GaN, K_Ga center, charge +1, spin 3/2, about Cs symmetry, nucleus: Ga with 4 N at 1.92 to 1.96 Å, 1.96 Å from the atom with the most spin, mean of 2 alike | DD-PBE0 on HSE06 geometries (remark: a state with opposed spins is lower; the ground state is unsure) | quadrupole coupling eQVzz/h of ⁶⁹Ga: 19.3 MHz | net spin on the atom (in its Voronoi cell): -0.004 electrons
monoclinic Ga2O3, Te_O center, charge +1, spin 1/2, on the O site with 3 Ga at a mean 1.91 Å, about Cs symmetry, nucleus: Ga with 4 O at 1.82 to 1.89 Å, 3.12 Å from the atom with the most spin, mean of 2 alike | PBEsol on HSE06 geometries (remark: this charge is never the stable one) | quadrupole coupling eQVzz/h of ⁶⁹Ga: 18.2 MHz | net spin on the atom (in its Voronoi cell): 0.010 electrons